Q: What does ωB97X-D3(BJ) give for gaseous TeH(NiPr2) (name: (diisopropylamido)hydridotellurium)?
A: The Te–H interatomic distance (central atom to ligand) is 1.670 Å, the d(Te–N) is 1.995 Å and the θ(H–Te–N) is 100 °.